Computed values

- ZnTe (space group F-43m), +3% shear strain between [001] and [110]: hybrid DFT (HSE06) computed band gap E_g 2.14 eV; vs expt.: unstrained ZnTe (F-43m): band gap 2.3 eV (bulk)
- Pd9Mg2Cd (space group P-3m1): HISS computed band gap E_g 0.00 eV
- Sc2SnSi3O11 (space group P1), on the lattice of Al2SnSi3O11: DD-r2SCANH computed band gap E_g 7.19 eV
- Au2 Cu2 Sr1 Y1 (space group P-3m1): hybrid DFT (HSE06) computed band gap E_g 0.00 eV